Within ωB97M-V/SMD//B3LYP-D4, the second transition state in the aqueous cleavage of the Ge-Si bond of Ge(OSiH3)3-SiH3 (a cluster model of SiGe under its native oxide) by OH⁻ (3 further explicit waters, etchant at 1 mol/L, associative path; at this point: Ge-Si breaks) is found to have a WBI(Ge–Si_leaving) of 0.13, a net atomic charge of the germanium centre from intrinsic atomic orbitals of 1.74 e and an IAO atomic charge on the departing Si atom of -0.26 e.
P on In's site in wurtzite InN (P63mc) (charge +2, no free-carrier scattering, 1e20 defects/cm³) was studied in PBEsol (partly with r2SCAN force constants) + T-matrix and Boltzmann transport (remark: the same calculation in r2SCAN missed its lab check on dopants that give free carriers; the defect's scattering is probably a little low; the host's gap nearly or wholly closes in this functional), where its mode-averaged phonon-defect scattering rate at 0.5 THz with only the interatomic force constants (IFCs) perturbed equals 0.0061 ns⁻¹, its mode-averaged phonon-defect scattering rate at 1 THz with only the interatomic force constants (IFCs) perturbed equals 0.13 ns⁻¹, its mode-averaged phonon-defect scattering rate at 1.5 THz with only the interatomic force constants (IFCs) perturbed equals 1.1 ns⁻¹, its mode-averaged phonon-defect scattering rate at 2 THz with only the interatomic force constants (IFCs) perturbed equals 6.4 ns⁻¹, its mode-averaged phonon-defect scattering rate at 3 THz with only the interatomic force constants (IFCs) perturbed equals 53 ns⁻¹ and its mode-averaged phonon-defect scattering rate at 4 THz with only the interatomic force constants (IFCs) perturbed equals 68 ns⁻¹.